We ran transition-state theory on PBE0-D3(BJ) on the gas-phase reaction La(OEt)3 + H2O → La(OH)(OEt)2 + EtOH (remark: not checked against measurements; the saddle lies below the separated products; the reactants first form a complex; the barrier from the reactants' complex may be much higher) and found that its log10 of the rate per molecule in s⁻¹ under 100 Pa of the co-reactant (400 °C) is 6.8.
We ran transition-state theory on ωB97M-V//PBE0-D3(BJ) on the gas-phase reaction Al(NEtMe)3 + H2S → Al(NEtMe)2(SH) + HNEtMe (remark: not checked against measurements; the reactants first form a complex; the barrier from the reactants' complex may be much higher) and found that its log10 of the rate per molecule in s⁻¹ under 100 Pa of the co-reactant (200 °C) is 3.0, its log10 of the rate per molecule in s⁻¹ under 100 Pa of the co-reactant (300 °C) is 2.8 and its log10 of the rate per molecule in s⁻¹ under 100 Pa of the co-reactant (400 °C) is 2.7.
When the gas-phase reaction La(iPrCp)3 + NH3 → La(iPrCp)2(NH2) + iPrCpH is calculated with transition-state theory on r²SCAN-D4//PBE0-D3(BJ) (remark: not checked against measurements; the saddle lies below the separated products; the barrier from the reactants' complex may be much higher), the log10 of the rate per molecule in s⁻¹ under 100 Pa of the co-reactant (200 °C) is -5.9, the log10 of the rate per molecule in s⁻¹ under 100 Pa of the co-reactant (300 °C) is -4.5 and the log10 of the rate per molecule in s⁻¹ under 100 Pa of the co-reactant (400 °C) is -3.4.
We ran transition-state theory on r²SCAN-D4//PBE0-D3(BJ) on the gas-phase reaction TeBr2 + H2O → TeBr(OH) + HBr (remark: not checked against measurements; the saddle lies below the separated products; the barrier from the reactants' complex may be much higher) and found that its log10 of the rate per molecule in s⁻¹ under 100 Pa of the co-reactant (200 °C) is -3.5, its log10 of the rate per molecule in s⁻¹ under 100 Pa of the co-reactant (300 °C) is -2.5 and its log10 of the rate per molecule in s⁻¹ under 100 Pa of the co-reactant (400 °C) is -1.7.